DFT results

At the r2SCAN+rVV10 with HSE06 band edges level, I41/amd TiO2(101) on P-3m1 La2O3(0001) shows a valence-band edge of the film above that of the substrate of -0.592 eV and a conduction-band edge of the film above that of the substrate of -2.27 eV.
According to r2SCAN+rVV10 with HSE06 band edges, MgI₂(0001) deposited on HfGeTe₄(010) has a valence-band edge of the film above that of the substrate of -2.08 eV and a conduction-band edge of the film above that of the substrate of 1.41 eV.